First-principles data

Formula	Space group	System	Functional	Result
InAu3S2	Pmma	-	GGA-PBEsol	density 8.045 g/cm³; mean distance to the nearest neighbour 2.390 Å; lattice constant a 8.123 Å; lattice constant b 5.878 Å; lattice constant c 6.656 Å; mean distance from the S site to its first shell of neighbours 2.292 Å
ordered TiTa0.5Nb0.5O4	Pm, no. 6	+2.4% (100) biaxial strain	GGA-PBEsol	energy relative to the unstrained cell 9.684 meV/atom; mean in-plane stress, positive in tension 6.064 GPa